First-principles data

ε-HfH2 (space group I4/mmm), (100) surface, 5.2 Å film / PBE+SOC / work function 2.77 eV